Formula & Space group & System & Functional & Remark & Formation enthalpy [eV] \\
\hline
Sc$_4$CNO$_2$ & I4/mmm & neutral Sc-site vacancy (next to 2 C, 2 N and 2 O), 40-atom cell, μ$_i$ = μ$_i$(pure element) & LDA & doubtful: it includes the strain energy of another functional's geometry & 6.20 \\
ScZnVO$_4$ & Imma & neutral Sc-site vacancy, 28-atom cell, μ$_i$ = μ$_i$(pure element) & GGA-PBEsol & - & 5.45 \\
Ga$_3$Al$_2$P$_2$As$_3$ & Cm & neutral Al on the As site (next to 3 Al and 1 Ga), 30-atom cell, μ$_i$ = μ$_i$(pure element) & r²SCAN & - & 3.92 \\
Ge$_3$SiC$_4$ & Pm & neutral C-site vacancy (site 1 of 4), 32-atom cell, μ$_i$ = μ$_i$(pure element) & GGA-PBEsol & - & -0.37 \\